## NiF3 (#2)
r2SCAN+U results
theoretical band gap: 0.44 eV

## CsYMo2O8 (#164)
HSE06 hybrid DFT results
theoretical band gap: 5.57 eV